First-principles data

- cubic Ti4Co7Al6 (No. 229): PBEsol (remark: doubtful) spin polarization near E_F -24.92 %
- tetragonal TiTaCSi (No. 123): MACE-MPA-0 (machine-learned potential) (remark: without LO-TO splitting) highest Γ-point phonon frequency 498 cm⁻¹
- Ge2SnTiO6 (P4/mmm): AM05 lowest zone-center optical phonon frequency (negative if imaginary) -246.4 cm⁻¹
- trigonal HgZnSTe (No. 156): revPBE bulk modulus K 44 GPa
- Cs4CdPb3Br12 (Im-3m), -1.2% biaxial strain in the (001) plane: r²SCAN electron band mass 0.30 m_e
- tetragonal Sr2TiNbO6 (No. 123): LAK (remark: doubtful: it includes the strain energy of another functional's geometry) formation enthalpy -3.36 eV atom⁻¹
- PbTiBr6, 2D slab, uniaxial strain of +3.2% parallel to the shortest primitive vector: LDA mean NN distance 2.540 Å, distance between the outermost atomic planes 3.012 Å, minimum distance from Ti to its nearest neighbors 2.480 Å, maximum distance from Ti to its first-shell neighbors 2.500 Å, resulting in-plane strain in the transverse direction -2.297 %
- Sn2Re2S7Se (P3m1): optB88-vdW near-Fermi-level density of states (DOS, window half-width ≈ 0.4 eV) 0.352 states/eV per atom
- rhombohedral Ge3Si (No. 160), ε_biax = -2.25% in the (0001) plane, all other strains zero: PBEsol (remark: without LO-TO splitting) highest Γ-point phonon frequency 414 cm⁻¹
- rhombohedral Hf4ZrN5 (No. 166), external pressure of 6 GPa: rev-vdW-DF2 near-Fermi-level density of states (DOS, window half-width ≈ 0.2 eV) 0.292 states/eV per atom
- trigonal yttrium(III) fluoride (No. 164), external pressure of 12 GPa: HSE06@PBE theoretical VBM–CBM gap 10.22 eV
- tetragonal Ba2TiSnO6 (No. 123), under biaxial strain of -1% in the (110) plane: LDA average volume per atom 12.9 Å³/atom